Task: estimate the r2SCAN+SOC result for the (001) facet of BaMg2Au (Cmcm) (film thickness 8.4 Å).
Answer: work function 3.1 eV

Task: estimate the PBEsol+U result for Sc2Co3Ga (R-3m).
Answer: density of states within about 0.4 eV of the Fermi level 1.261 states/eV per atom

Q: What does MS-PBEl give for Mg2Pt2ZnIn (P-4m2) (remark: doubtful)?
A: The density of states within about 0.4 eV of the Fermi level is 0.397 states/eV per atom and the energy of mixing from MgPtIn and MgPtZn in the F-43m structure is 23.41 meV/atom.

Q: What does WC give for the (11-20) surface of Sn3SeTe2 (P-3m1) (6.5 Å film)?
A: The calculated band gap is 0.0 eV.